Simulation summary

Ta2VRu (P4/mmm, no. 123) by PET-OMat-S (machine-learned potential) → V/N 15.8 A^3/atom
GdCu2 (Imma, no. 74) by HSE06 hybrid DFT → V/N 18.7 A^3/atom
MgTe (Fm-3m) by r2SCAN meta-GGA → D_calc 4.804 g/cc, average nearest-neighbor distance ⟨dNN⟩ 2.972 Å, unit cell dimension a 5.944 Å, average distance between Mg and its 6 nearest neighbours 2.972 Å [observed: MgTe (wurtzite, P63mc): density 3.85 g/cm³]
Cs2Au2TeSe (C2/m, no. 12), 2:2 superlattice by PET-OMAD-S (machine-learned potential) → V/N 38.3 A^3/atom
AlB2-type LuB2 by SevenNet-0 (machine-learned potential) → bulk elastic modulus 162 GPa
HfPdRuCu (P4/mmm, no. 123), 1:1 superlattice by DFT (PBEsol) → enthalpy of formation -0.49 eV per atom
BaScN3 (Pm-3m) by HSE06 hybrid DFT → computed electronic band gap 0.00 eV
Pt10CdIn (Cmmm, no. 65), 2:2 superlattice by DFT (PBEsol) → enthalpy of formation -0.18 eV per atom